Computed values

Calculations on the aqueous [Ag(NH2OH)(OH)] complex (linear, singlet, ligand bound by 1 amine N, protonated at O on N; ligand, in any protonation state: hydroxylamine) with ωB97M-V/SMD//B3LYP-D4 with no outer waters yield a Wiberg bond order from Ag to the ligand's amine N of 0.27 and a Wiberg bond order from Ag to hydroxide of 0.33.